HSE06 gives interstitial rhenium (Re_i) in diamond cubic Si (charge 0, spin 1/2, about D2 symmetry, nucleus: Si with 4 Si at 2.35 to 2.39 Å and 1 Re at 2.72 Å, 2.72 Å from the atom with the most spin, mean of 2 alike, the lower in isotropic coupling's size of 2 such) (remark: sensitive to the k-mesh; rough, as it's sensitive to the k-mesh; the isotropic part lacks core polarization) a ²⁹Si principal hyperfine coupling constant (smallest in magnitude) of 11.7 MHz, a ²⁹Si A-tensor principal component of second-largest magnitude of 13.3 MHz and a ²⁹Si HF tensor principal value Aii (largest in magnitude) of 14.0 MHz.